Computed values

Crystal, Theory, Hf-Cl separation at the saddle point for the dissociating bond [angstrom], "Rigid-slab imaginary frequency at the first-order saddle point, given as a positive number [cm⁻¹]", "Q_ads^TS (Bader, net) [e]", Zero-point energy correction to the forward activation energy [eV]
the reaction HfH(cyclo[CCHCHCHCH])(NH)Cl* → HfH(cyclo[CCHCHCHCH])(NH)* + Cl* on Hf/N-terminated HfN(100), rev-vdW-DF2, 3.35, 49, -1.53, 0.06